Computed values

Within MS0, L-Mg2NF is found to have an energy of formation of -1.9 eV/atom.
CsBeAs (C2/m) was studied in DFT-HSE06 (remark: doubtful: it includes the strain energy of another functional's geometry), where its energy of formation equals -0.5 eV/atom.
Within DFT-HSE06, Pt5Al (No. 123) is found to have an energy of formation of -0.5 eV/atom.
Y2Co4SiGeAs2 (No. 38) was studied in DFT-HSE06, where its energy of formation equals -0.7 eV/atom.
HfGeP (No. 129) was studied in N12, where its energy of formation equals -0.8 eV/atom.
Within PET-OMAD-S+D3(BJ) (machine-learned potential), Cu2TlAlSeS3 (No. 1) is found to have an energy of formation of -0.5 eV/atom.
InGaBP3 (No. 186) was studied in DFT-r2SCAN, where its energy of formation equals -0.1 eV/atom.
Within DFT-PBEsol, ordered Mg0.75Hg0.25S (No. 215) is found to have an energy of formation of -1.1 eV/atom.